Calculated properties

r2SCAN gives Al7P4As3 in R3 a calculated largest eigenvalue gap in the neighborhood of the Fermi level of 1.852 eV and a calculated E_gap (HOMO-LUMO) of 1.852 eV.

r2SCAN gives the Tl3OAt (11-20) surface in P63/mmc, no. 194 (10.8 Å film) a surface energy γ of 0.15 J m-2.

r²SCAN+rVV10 predicts that the Ni5Ga2Sb (100) surface in I4/mmm, no. 139 (3.7 Å film) has an electron work function of 4.57 eV.

r2SCAN predicts that the Co8In (001) surface in I4/mmm, no. 139 (5.3 Å film) has an electron work function of 4.28 eV.

PBEsol gives Ga3AlNP3 in Cm, no. 8 a volume of 18.0 A^3/atom.

HSE06 gives the Sc4AsS3 (100) surface in I4/mmm, no. 139 (7.8 Å film) an electron work function of 2.85 eV.

HSE06 gives a film, in (10-10) orientation, of Ti6SnSb2 (about 12 Å thick (on the ordered crystal's own axes), with Ta for the outermost Ti) an electron work function of 4.23 eV.

r²SCAN+SOC predicts that the (11-20) surface of TiMoC in R3m (9.1 Å film) has an electron work function of 3.31 eV.

HSE06 gives the VNb2TaO8 (010) surface in Imm2, no. 44 (10.2 Å film) (remark: not the ground state) a calculated bandgap of 0.00 eV.

PET-OMat-S+D3(BJ) (machine-learned potential) gives Ga4As3Bi in P-43m, no. 215 a formation energy per atom of -0.14 eV/atom.

PBEsol predicts that Sb on the Se site in Ba3SeF3 in R-3, no. 148 (1 in 4) has a net spin magnetization integrated over the cell of 0.999 μB and a maximum site-projected spin moment of 0.013 μB.

PET-OMAD-S (machine-learned potential) predicts that Cd substituting for In (site 2 of 2) in Mg5In4Ga in P4/mmm (1 in 16) has a ΔE_sub of 0.05 eV.